DFT results

Compound  System  Method  Remark  Harmonic frequency ω [cm-1]
α-cristobalite SiO2(101) with 4.9 single silanols per nm²  band of the bend of CH bonded to two C and Ru (the 6th highest in wavenumber of 8 such; one mode per cell) at the reacting site after the step Ru(chd)(CO)3 → Ru(chd)(CO)2* + CO (chd = 1,3-cyclohexadiene), 1.6 nm² cell  rev-vdW-DF2  such values missed their lab check in r2SCAN+rVV10; the product may have lower forms  943